DFT results

Crystal  Case  Functional  Remark  Average ICOHP of the Cl-Ir bonds for added Cl coordinated to 2 Ir [eV]  Mean BO(Cl–Ir) by ICOBI, added Cl bonded to 2 Ir
initially bare Ir(100), after adsorbing 6.8 Cl per nm²  1.18 nm² cell  r2SCAN+rVV10  from a provisional projection  -2.47  0.35